At the rev-vdW-DF2 level, the transition state for diffusion of O into the Ni-terminated δ-Ni2Si(100) surface (axes b < a < c, 1.9 O atoms/nm², between its most stable site on the surface and that up to 2.15 Å deep) shows a height h of O above the top atoms of the bare surface of -1.89 Å, a nearest-neighbor O–Si distance of 1.79 Å, a nearest-neighbor O–Ni distance of 1.96 Å and a Bader charge on O of -1.30 e.
According to rev-vdW-DF2, the TS geometry for migration of atomic oxygen into the CoSi2(110) surface terminated by both Co and Si (1.2 O atoms per nm², between the lowest-energy site up to 2.15 Å below the surface and the lowest-energy site 2.15–4.3 Å below it) has a height h of O above the top atoms of the bare surface of -1.64 Å, a nearest-neighbor O–Si distance of 1.72 Å, a nearest-neighbor O–Co distance of 1.89 Å and a Bader charge on O of -1.54 e.